With r²SCAN, we obtain for the (110) surface of FePt4Pd4 [I4/mmm] (17.4 Å film) an avg. NN distance rNN of 2.696 Å, a slab thickness between the outermost nuclei of 15.52 Å and a closest atom–atom distance of 2.660 Å. Calculations on a (111) slab of Mn₃Sb (about 9 Å thick) with rMS-RPBEl yield a D(E) averaged from about 0.2 eV below to about 0.2 eV above EF of 0.695 states/eV per atom, a spin polarization near the Fermi level of -8.71 % and a largest on-site spin moment of 2.980 μB. Calculations on the (010) surface of PdCo3SiGe3 [Cm] (8.9 Å film) with HSE06 (remark: doubtful: it includes the strain energy of another functional's geometry) yield a specific surface energy of 1.58 J m-2. Calculations on the (110) surface of Pd8Sn [I4/mmm] (17.6 Å film) with LDA yield a theoretical bandgap of 0.00 eV. With PBEsol, we obtain for orthorhombic CoPd₇Pt [Imm2] a mean separation ⟨d⟩ between palladium and its 12 closest neighbors of 2.723 Å. Calculations on a neutral vacancy on the Sr sublattice in cubic NaSrAs [F4̄3m] (24-atom cell, from the pure elements) with BEEF-vdW yield an E_f of 3.97 eV. With HSE06, we obtain for trigonal HfSn₄S₂Se₈ [P3m1] a theoretical largest Eg near the Fermi energy of 1.139 eV and a theoretical gap between the highest occupied and lowest unoccupied levels of 1.139 eV. Calculations on a neutral vacancy on the As sublattice in hexagonal CaPtAs [P6̄m2] (24-atom cell) with r²SCAN (remark: doubtful) yield a D(E) averaged from about 0.4 eV below to about 0.4 eV above EF of 0.447 states/eV per atom. With rVV10, we obtain for Se substituting for Te (site 1 of 4) in Zr2TaNbTe8 [P-3m1] (1 in 24) a D(E) averaged from about 0.4 eV below to about 0.4 eV above EF of 0.545 states/eV per atom. With optB88-vdW, we obtain for In incorporated on the Ta sublattice in rhombohedral TaS₂ [R3̄m] (25% In) a D(E) averaged from about 0.4 eV below to about 0.4 eV above EF of 0.374 states/eV per atom. With HSE06, we obtain for neutral Cu on the Se site (site 1 of 3) in monoclinic Ba₂ThCu₂Se₅ [C2/m] (30-atom cell) (remark: doubtful) a net spin magnetic moment per cell of 0.500 μB and a largest on-site spin moment of 0.029 μB. With r2SCAN+D3(BJ)-ATM, we obtain for Y4TeSe2 [R-3m] a D(E) averaged from about 0.4 eV below to about 0.4 eV above EF of 0.562 states/eV per atom.